Simulation summary

Q: What does r2SCAN, harmonic give for monoclinic Zr2NiGa3 (No. 8)?
A: The lowest Γ-point optical phonon frequency (r2SCAN, negative if imaginary) is 83 cm-1, the highest Γ-point phonon frequency without LO-TO splitting (r2SCAN) is 277 cm-1, the r2SCAN frequency of the softest cell-doubling mode (imaginary shown as negative) is 75 cm-1, the most negative vibrational frequency with the r2SCAN meta-GGA (0 if all frequencies are real) is 0 cm-1, the max. phonon freq. (r2SCAN) is 281 cm-1 and the mode-averaged phonon frequency ω_avg from the r2SCAN meta-GGA is 167 cm-1.

Q: What does at 0 K, r2SCAN give for hexagonal Mg(SH)I (No. 186)?
A: The max. clamped EO coefficient r_ij is 4.09 pm/V, the maximum clamped electro-optic figure of merit n³r is 26.6 pm/V and the maximum ratio of clamped n³r to the dielectric constant in the field direction is 5.80 pm/V.